| compound | symmetry | functional | result |
|---|---|---|---|
| Ga3 Mn1(1 1 1) surface | P4_2/mnm | r2SCAN | work function Φ 4.18 eV |
| Al5 Be1 Ge2 Ir8 K2 | I4/mmm | r2SCAN+rVV10 | weighted surface energy γ̄ (Wulff shape) 0.42 J m-2; percentage of total facet area from the dominant form in the equilibrium morphology 85 %; Wulff shape flatness 10.73; elongation of the equilibrium crystal shape 1; sphericity of the Wulff shape 0.42 |